Computed values

Compound & Symmetry & System & Theory & Remark & Result \\
\hline
initially bare GaN(10-10), after replacing 2 N by 3 O at 2.0 places per nm² & - & reaction 2 N(surface) + 3/2 O2(g) → 3 O(surface) + N2(g), surface area of 0.99 nm² per cell & RPBE//r2SCAN+rVV10 & not checked against measurements & mean reaction energy (from zero up to this coverage) -8.28 eV \\
diamond cubic Si & Fd-3m & S on Si's site next to S on Si's site, net spin 0 μB at charge +2 and 1 μB at charge +1 & DD-r2SCAN & - & mass-weighted displacement ΔQ between the charge states (+2/+1) 0.57 amu^½ Å; largest displacement of an atom between the charge states (+2/+1) 0.03 Å \\
TiO2 & I41/amd & cleavage on the (110) plane, anatase structure, cut between atomic planes 1.34 Å apart, with Ti and O outermost on both sides & r2SCAN & not checked against measurements; may depend on the slab's thickness; the clean faces are a reconstruction, which may need heat to form & relaxed work of separation (both faces together, in the 1×1 cell) 2.42 J/m² \\
hydroxylated α-Al₂O₃(0001) with 15.3 bridging OH per nm² & - & reaction OH* + N2H4 → NHNH2* + H2O (surface group's replacement), in-plane supercell area of 1.37 nm² & r2SCAN+rVV10 & charges from the smooth valence density & Bader charge of the reacting O atom at the transition state -1.44 e; Bader charge of the reacting N atom at the transition state -1.07 e; Bader charge of the reacting H atom at the transition state 0.59 e \\
Pd2Si & P-62m & free-standing 0.32 nm thick (11-20) film, 5 atomic layers, unlike faces with the top one Pd-terminated and cut 0.44 Å above the next Pd layer, 300 K, current along [1-100] & RPBE on rescaled r2SCAN geometries & not checked against measurements & ballistic conductance per width (Fermi level shifted by -0.1 eV) 1.35 G₀/nm; ballistic conductance per width (Fermi level shifted by +0.1 eV) 2.05 G₀/nm \\
Mn at the Σ11 (113)[1-10] symmetric tilt grain boundary in bcc Mo & - & substituting for Mo, 3.04 solute atoms per nm² & LDA + Landauer transport & the same calculation in r2SCAN missed its lab check on pure metals' clean boundaries; the functionals differ widely on the added resistance; what a magnetic solute adds depends strongly on the functional; the functionals differ on the solute's moment; may not be converged; its magnetic state is unsure & specific resistance added to the clean boundary's 0.051 fΩ m²; specific resistance 0.853 fΩ m²; mean electron reflection probability 52.1 %; Landauer conductance per area 0.6106 ×10¹⁵ S/m² \\
amorphous In-Ga oxide (In:Ga = 1:5) & - & O atom (bonded to 2 In and 1 Ga; 2.59 Å from the defect) at an O vacancy with one H 3.0 Å away (charge -1; as H on metal; the missing O was bonded to 3 Ga; the metals nearest to the vacant site are Ga at 1.4 Å, Ga at 1.7 Å, Ga at 2.2 Å, Ga at 3.5 Å and Ga at 3.5 Å) & r2SCAN & not checked against measurements; a learned potential made the glass; metals trap two of the electrons, and in HSE06 such forms are almost never as stable as charge +1; includes a lasting rearrangement of the glass; without the cell's charged background, about 0.2 eV higher per unit of positive charge; with the core hole its sign may differ & initial-state O 1s binding-energy shift (relative to its element's mean in the defect-free film) -0.13 eV; initial-state O 1s binding-energy shift (relative to the same atom without the defect) -0.13 eV \\
breaking of the Zn-Te bond in a cluster model of ZnTe, Zn(OH)(H₂O)₂-TeH, on reaction with HBr in the aqueous phase & - & 3 more waters included explicitly, 1 mol dm⁻³ etchant with its components already associated, metal first takes up the new ligand & LC-ωPBE-D3(BJ)/SMD//B3LYP-D4 & this method missed its lab check; the change with temperature is unreliable; the metal has fewer neighbors than in many solids, so may react far more easily than its film; the metal may hold too few waters; ωB97M-V's barriers on metals are below measured ones & log10 of the Eyring rate per bond in s⁻¹ (80 °C, 1 mol/L of preassociated etchant) 5.5 \\
gaseous SiMe2I & - & name: iododimethylsilicon & binary-encounter-Bethe (BEB) theory on G0W0 levels//ωB97X-D3(BJ) & not checked against measurements & total electron-impact ionization cross section at 50 eV 15.6 Å²; total electron-impact ionization cross section at 70 eV 15.6 Å²; total electron-impact ionization cross section at 100 eV 14.5 Å²; total electron-impact ionization cross section at 200 eV 10.8 Å²; total electron-impact ionization cross section at 500 eV 6.01 Å²; total electron-impact ionization cross section at 1000 eV 3.57 Å² \\
short-circuited metal-insulator-metal stack (metal: W(111), insulator: wurtzite Al₀.₈₆B₀.₁₄N(0001)) & - & 8 cation planes thick, ordered alloy with zigzag chains of the rarer cation, bcc W strained to fit the film, abrupt single-domain model, planes counted from the interface that the polarization points away from & r2SCAN+rVV10 & not checked against measurements & mean cation Bader charge in cation plane 1 2.36 e; mean cation Bader charge in cation plane 2 2.37 e; mean cation Bader charge in cation plane 3 2.36 e; mean cation Bader charge in cation plane 4 2.36 e; mean cation Bader charge in cation plane 5 2.36 e; mean cation Bader charge in cation plane 6 2.36 e \\
bare CoSi2(111), ending in a Si-Co-Si trilayer & - & surface Co atom (bonded to 7 Si, and to I of the adsorbate; 0.5 Å below the adsorbate-free surface's top heavy atom; one of 2 alike) beside intact adsorbed HfI4, coverage 0.91 per nm² & r2SCAN on r2SCAN+rVV10 geometries & at best metastable, as a reacted form is lower & Bader charge of Co (ground state) -0.85 e; Bader charge of Co (with the core hole, counting its charge) -0.59 e \\
P-covered Ni₂Al₃(101̄1) surface with Al termination (atomic P adlayer) & - & in-plane cell area 1.21 nm² & RPBE//rev-vdW-DF2 & not checked against measurements & mean formation energy per adsorbate (0.8 per nm², against PH3(g) and H2(g)) -1.81 eV; mean formation energy per adsorbate (2.5 per nm², against PH3(g) and H2(g)) -1.77 eV; mean formation energy per adsorbate (4.1 per nm², against PH3(g) and H2(g)) -1.70 eV; mean formation energy per adsorbate (5.0 per nm², against PH3(g) and H2(g)) -1.38 eV; mean formation energy per adsorbate (6.6 per nm², against PH3(g) and H2(g)) -0.94 eV; mean formation energy per adsorbate (8.3 per nm², against PH3(g) and H2(g)) -0.70 eV \\
gas-phase ligand-exchange reaction Co(CH₂CHCH₂)(CO)₃ + BCl₃ → CoCl(CO)₃ + BCl₂CH₂CHCH₂ & - & - & PW6B95-D3(BJ)//ωB97X-D3(BJ) & not checked against measurements & reaction enthalpy at 298 K -12.9 kJ/mol \\
monoclinic ZrO₂ & - & lead atom occupying a zirconium lattice site, total magnetization (μB): 1 for q = -1, 0 for q = -2 & r2SCAN & one charge is never the lowest (negative U); such values missed their lab check & relaxation energy (charge -1, from the geometry of charge -2) 0.88 eV; Huang Rhys factor (charge -1, from the geometry of charge -2) 17; effective phonon energy (charge -1, along the -1/-2 configuration coordinate) 45 meV; relaxation energy (charge -2, from the geometry of charge -1) 0.91 eV; Huang Rhys factor (charge -2, from the geometry of charge -1) 18; effective phonon energy (charge -2, along the -1/-2 configuration coordinate) 44 meV \\
gas-phase dissociative electron attachment e⁻ + As(NEt2)2(OH) → As(NEt2)2 + OH⁻ & - & - & r2SCAN-D4//ωB97X-D3(BJ) & not checked against measurements & thermochemical threshold energy at 0 K 1.86 eV \\
CO₂* → CO* + O* on Ir(211) precovered with 5.5 O/nm² & - & in-plane cell area 1.09 nm² & optB88-vdW//rev-vdW-DF2 & the same calculation in rev-vdW-DF2 missed its lab check on clean surfaces' barriers & activation barrier from the adsorbed reactant 0.90 eV; reverse activation barrier from the separately adsorbed products 0.85 eV; energy of the transition state relative to the gas-phase reactant 0.56 eV \\